Calculated properties

clean Mo(110), reaction [C5H7O2]* + Mo(cht)(CO)3 → [C5H7O2]Mo(cht)(CO)2* + CO (Mo(cht)(CO)3 = tricarbonyl(cycloheptatriene)molybdenum) at a full inhibitor layer of acetylacetone (enol) (bound by Hacac → C5H7O2* + ½ H2; 3.3 per nm²), 1.54 nm² cell, gas at 10 Pa / transition-state theory on r2SCAN+rVV10 (remark: not checked against measurements; an unconfirmed saddle; with estimated vibrations) / Arrhenius activation energy of the reaction from the adsorbed state (250 °C) 2.13 eV / log10 of the prefactor of the reaction from the adsorbed state in s⁻¹ (250 °C) 9.7 / log10 of the rate constant of the reaction from the adsorbed state in s⁻¹ (250 °C) -10.8 / log10 of the reverse rate constant in s⁻¹ (250 °C) 12.0 / log10 of the reaction probability per collision (250 °C) -23.3
bare TiN(100), reaction MoCl5 → MoCl4* + Cl* at a full inhibitor layer of hexafluoroacetylacetone (enol) (bound by Hhfac → C5HO2F6* + ½ H2; 2.8 per nm²), 1.78 nm² cell, gas at 10 Pa / transition-state theory on optB88-vdW//r2SCAN+rVV10 (remark: not checked against measurements; an unconfirmed saddle; the adsorbed precursor is ionized, so this holds only at about one per cell; with estimated vibrations) / Arrhenius activation energy of the reaction from the adsorbed state (400 °C) 1.26 eV / log10 of the rate constant of the reaction from the adsorbed state in s⁻¹ (400 °C) 1.3 / log10 of the forward rate per site in s⁻¹, ignoring the reverse reaction (400 °C) -6.4
a-Al₂O₃ (7.2 OH/nm²), reaction O-H* + InCp → O-In* + CpH (InCp = (cyclopentadienyl)indium), 1.11 nm² cell, gas at 10 Pa / transition-state theory on HSE06-D3(BJ)//r2SCAN+rVV10 (remark: r2SCAN+rVV10 missed its lab check on sticking probabilities; one patch of a glass that a learned potential made; the adsorbed molecule has a nearly broken bond; the slab has a lower form) / Arrhenius activation energy of the reaction from the adsorbed state (250 °C) 0.72 eV / log10 of the rate constant of the reaction from the adsorbed state in s⁻¹ (250 °C) 6.2
amorphous SiO2 with 4.1 OH per nm², reaction O-H* + Ru(tmm)(CO)3 → O-Ru(CO)3(tmm·H)* (Ru(tmm)(CO)3 = tricarbonyl(trimethylenemethane)ruthenium) at a full inhibitor layer of trimethoxy(phenyl)silane (bound by SiPh(OMe)3 + H* → SiC8H11O2* + CH4O; 2.1 per nm²), less one molecule per cell,, 1.45 nm² cell, gas at 10 Pa / transition-state theory on HSE06-D3(BJ)//r2SCAN+rVV10 (remark: not checked against measurements; from a constrained structure, not a true saddle; one patch of a glass that a learned potential made; the reference layer relaxed to a lower form; the slab has a lower form; with estimated vibrations) / Arrhenius activation energy of the reaction from the adsorbed state (250 °C) 1.62 eV / log10 of the rate constant of the reaction from the adsorbed state in s⁻¹ (250 °C) -3.7 / log10 of the reverse rate constant in s⁻¹ (250 °C) -0.1 / log10 of the forward rate per site in s⁻¹, ignoring the reverse reaction (250 °C) -10.1
clean Cu(111), reaction Ru(EtCp)2 → C14H17Ru* + H* (by C-H scission; Ru(EtCp)2 = bis(ethylcyclopentadienyl)ruthenium) at a full inhibitor layer of hexanethiol (bound by HexSH → C6H13S* + ½ H2; 6.1 per nm²), 1.48 nm² cell, gas at 10 Pa / transition-state theory on rev-vdW-DF2//r2SCAN+rVV10 (remark: not checked against measurements; a surface atom is drawn up, over an unknown barrier; from a constrained structure, not a true saddle; with estimated vibrations) / Arrhenius activation energy of the reaction from the adsorbed state (250 °C) 5.83 eV / log10 of the rate constant of the reaction from the adsorbed state in s⁻¹ (250 °C) -42.3 / log10 of the reaction probability per collision (250 °C) -58.0
hydroxylated monoclinic ZrO2(-111), with 4.5 bridging OH per nm², reaction O-H* + Ru(tmm)(CO)3 → O-Ru(CO)3(tmm·H)* (Ru(tmm)(CO)3 = tricarbonyl(trimethylenemethane)ruthenium) at a full inhibitor layer of trimethoxy(propyl)silane (bound by Si(nPr)(OMe)3 + H* → SiC5H13O2* + CH4O; 2.3 per nm²), less one molecule per cell,, 1.33 nm² cell, gas at 10 Pa / transition-state theory on ωB97M-V//r2SCAN+rVV10 (remark: not checked against measurements; from a constrained structure, not a true saddle; the true top may be higher; with estimated vibrations) / Arrhenius activation energy of the reaction from the adsorbed state (250 °C) 1.46 eV / log10 of the rate constant of the reaction from the adsorbed state in s⁻¹ (250 °C) -1.5 / log10 of the reverse rate constant in s⁻¹ (250 °C) 7.3 / log10 of the forward rate per site in s⁻¹, ignoring the reverse reaction (250 °C) -3.0
clean Ru(0001), reaction [CH3O3S]* + Ru(tmm)(CO)3 → [CH3O3S]Ru(tmm)(CO)2* + CO (Ru(tmm)(CO)3 = tricarbonyl(trimethylenemethane)ruthenium) at a full inhibitor layer of methanesulfonic acid (bound by MeSO3H → CH3SO3* + ½ H2; 5.7 per nm²), less one molecule per cell,, 1.57 nm² cell, gas at 10 Pa / transition-state theory on r2SCAN+rVV10 (remark: not checked against measurements; with estimated vibrations) / Arrhenius activation energy of the reaction from the adsorbed state (250 °C) 1.47 eV / log10 of the prefactor of the reaction from the adsorbed state in s⁻¹ (250 °C) 12.5 / log10 of the rate constant of the reaction from the adsorbed state in s⁻¹ (250 °C) -1.7 / log10 of the reverse rate constant in s⁻¹ (250 °C) 7.3 / Arrhenius activation energy of desorption of the gaseous product (250 °C) 0.44 eV / log10 of the prefactor of desorption of the gaseous product in s⁻¹ (250 °C) 14.6
clean W(110), reaction APTES → C9H22NO3Si* + H* (by C-H scission; APTES = (3-aminopropyl)triethoxysilane), 1.13 nm² cell, gas at 10 Pa / transition-state theory on r2SCAN+rVV10 (remark: this method missed its lab check on sticking probabilities; with estimated vibrations) / Arrhenius activation energy of the reaction from the adsorbed state (250 °C) 0.25 eV / log10 of the prefactor of the reaction from the adsorbed state in s⁻¹ (250 °C) 12.8 / log10 of the rate constant of the reaction from the adsorbed state in s⁻¹ (250 °C) 10.4 / log10 of the reverse rate constant in s⁻¹ (250 °C) 3.2 / log10 of the reaction probability per collision (250 °C) 0.0
amorphous Si₃N₄, surface groups: 4.3 NH₂/nm² + 4.3 NH/nm², reaction [C2F3O2]* + Mo(CO)6 → [C2F3O2]Mo(CO)5* + CO at a full inhibitor layer of CF3COOH (bound by CF3COOH + NH2* → C2O2F3* + NH3; 3.4 per nm²), 1.16 nm² cell, gas at 10 Pa / transition-state theory on r2SCAN+rVV10 (remark: not checked against measurements; its edge-sharing tetrahedra may be unusually reactive; one patch of a glass that a learned potential made; the slab has a lower form; with estimated vibrations) / Arrhenius activation energy of the reaction from the adsorbed state (250 °C) 1.49 eV / log10 of the prefactor of the reaction from the adsorbed state in s⁻¹ (250 °C) 12.6 / log10 of the rate constant of the reaction from the adsorbed state in s⁻¹ (250 °C) -1.8 / log10 of the reverse rate constant in s⁻¹ (250 °C) 10.2 / log10 of the reaction probability per collision (250 °C) -12.6
clean Co(0001), reaction EtOH → OEt* + H* (by O-H scission; EtOH = ethanol), 0.84 nm² cell, gas at 10 Pa / transition-state theory on optB88-vdW//r2SCAN+rVV10 (remark: r2SCAN+rVV10 missed its lab check on sticking probabilities; with estimated vibrations) / Arrhenius activation energy of the reaction from the adsorbed state (250 °C) 0.65 eV / log10 of the rate constant of the reaction from the adsorbed state in s⁻¹ (250 °C) 6.5 / log10 of the reverse rate constant in s⁻¹ (250 °C) 0.4 / log10 of the reaction probability per collision (250 °C) -3.9
amorphous HfO2 with 6.7 OH per nm², reaction O-H* + Ru(tmm)(CO)3 → O-Ru(CO)3(tmm·H)* (Ru(tmm)(CO)3 = tricarbonyl(trimethylenemethane)ruthenium) at a full inhibitor layer of trimethoxy(propyl)silane (bound by Si(nPr)(OMe)3 + H* → SiC5H13O2* + CH4O; 2.5 per nm²), less one molecule per cell,, 1.19 nm² cell, gas at 10 Pa / transition-state theory on ωB97M-V//r2SCAN+rVV10 (remark: not checked against measurements; one patch of a glass that a learned potential made; with estimated vibrations) / Arrhenius activation energy of the reaction from the adsorbed state (250 °C) 1.64 eV / log10 of the rate constant of the reaction from the adsorbed state in s⁻¹ (250 °C) -3.9 / log10 of the reaction probability per collision (250 °C) -15.5
bare Pt(111), reaction MoCp2H2 → MoH2(C5H5)* + C5H5* (MoCp2H2 = bis(cyclopentadienyl)dihydridomolybdenum), 1.07 nm² cell, gas at 10 Pa / transition-state theory on optB88-vdW//r2SCAN+rVV10 (remark: r2SCAN+rVV10 missed its lab check on sticking probabilities; a higher saddle may lie on the way; its electronic state is in doubt; the adsorbed molecule has a nearly broken bond; the path was followed in a higher electronic state) / Arrhenius activation energy of the reaction from the adsorbed state (250 °C) 0.31 eV / log10 of the rate constant of the reaction from the adsorbed state in s⁻¹ (250 °C) 10.7